compound & symmetry & method & incompressibility [GPa] \\
\hline
CeVN2 & Pmmn, orthorhombic & DFT-r2SCAN & 198 \\
YNbB4 & P6/mmm, hexagonal & r2SCAN+rVV10 & 227 \\
CuMg2GaSe4 & I-42m, tetragonal & r2SCAN+rVV10 & 60 \\
K2MnP2 & Ibam, orthorhombic & DFT-r2SCAN & 25 \\
Hf2TaB6 & P6/mmm & DFT-r2SCAN & 275 \\
Sc3Ni2Al4 & P-6, hexagonal & DFT-r2SCAN & 106 \\
Mg5Ta3N8 & C2/m, monoclinic & DFT-r2SCAN & 212 \\
Bi8NiSi7O28 & P1 & DFT-r2SCAN & 72 \\